A Nb atom (bonded to 5 Cl, and to 3 Ir of the surface) of intact adsorbed NbCl5 on Ir(111) (clean surface) (coverage = 0.98/nm2) was studied in RPBE ΔSCF on r2SCAN+rVV10 geometries (remark: not checked against measurements; less sure for a transition metal in a compound), where its E_B(Nb 3d5/2) + Φ(adsorbate-free surface) − E_B(Nb 3d5/2 of Nb bonded to 5 Cl in gas-phase NbCl5) equals -4.23 eV.